Simulation summary

hybrid DFT (HSE06) run on diamond cubic Si, Ti interstitial (Tiᵢ), in its lowest form at each charge finished: formation energy relative to the unstrained crystal at -1.5% hydrostatic volume strain, defect charge 0 = 53 meV, formation energy relative to the unstrained crystal at +1.5% hydrostatic volume strain, defect charge 0 = -50 meV, strain-induced change in formation energy of the defect in charge state 0, most favourable orientation, (001) biaxial strain of -2% = 31 meV, formation energy at -1% strain under [110] uniaxial stress relative to the unstrained crystal, charge state 0, energetically most favourable orientation = 8 meV, formation energy at +1% strain under [110] uniaxial stress relative to the unstrained crystal, charge state 0, energetically most favourable orientation = -39 meV
hybrid DFT (HSE06) run on 3C-CSi, pair made of a C monovacancy and B incorporated on the C sublattice (V_C–B_C), in its lowest form at each charge (remark: not checked against measurements) finished: formation energy relative to the unstrained crystal at -1.5% hydrostatic volume strain, defect charge 0 = 62 meV, formation energy relative to the unstrained crystal at +1.5% hydrostatic volume strain, defect charge 0 = -74 meV, strain-induced change in formation energy of the defect in charge state 0, most favourable orientation, (001) biaxial strain of -2% = -273 meV, strain-induced change in formation energy of the defect in charge state 0, most favourable orientation, (001) biaxial strain of +2% = -306 meV, formation energy at -1% strain under [110] uniaxial stress relative to the unstrained crystal, charge state 0, energetically most favourable orientation = -73 meV, formation energy at +1% strain under [110] uniaxial stress relative to the unstrained crystal, charge state 0, energetically most favourable orientation = -88 meV
hybrid DFT (HSE06) run on monoclinic HfO2 in P21/c, C on O's site, in its lowest form at each charge (remark: the supercell may bias an open shell's anisotropy; not checked against measurements) finished: ΔE_form at ε_vol = -1.5% (hydrostatic), q = +3, EF at VBM = -25 meV, ΔE_form at ε_vol = +1.5% (hydrostatic), q = +3, EF at VBM = -31 meV, strain-induced shift in formation energy under -2% in-plane biaxial strain on (001), q = +3, EF = E_VBM = -54 meV, strain-induced shift in formation energy under +2% in-plane biaxial strain on (001), q = +3, EF = E_VBM = -192 meV, strain-induced shift in formation energy for charge state q = +3 with EF at the valence band maximum, uniaxial stress along [100], ε = -1% = -57 meV, strain-induced shift in formation energy for charge state q = +3 with EF at the valence band maximum, uniaxial stress along [100], ε = +1% = 43 meV